Calculated properties

am-InGaZnO4, O atom (bonded to 3 In and 1 Zn; 2.62 Å from the defect) at an O vacancy (charge 0; the missing O was bonded to 3 In and 1 Zn; nearest metals In at 1.5 Å, In at 2.0 Å, In at 2.4 Å, Zn at 2.5 Å and Zn at 3.1 Å) / DFT-r2SCAN (remark: such values missed their lab check; a learned potential made the glass) / quadrupole coupling C_Q of ¹⁷O: 3.21 MHz / field-gradient asymmetry η: 0.12